Calculated properties

crystal	space group	case	theory	result
(001) SnGe2 surface	Imma, orthorhombic	d_slab = 9.0 Å, hydrogen termination	DFT-r2SCAN	slab thickness between the outermost non-H nuclei 7.898 Å; minimum pair distance r_min (H atoms omitted) 2.460 Å
CaZnCdTeO6	R3, rhombohedral	-	SevenNet-0 (machine-learned potential)	θD from elastic constants 412.0 K